HISS gives Mg4ZnSe5 (R3m) (+1.5% uniaxial strain along [1-100]) a computed energy band gap of 3.34 eV.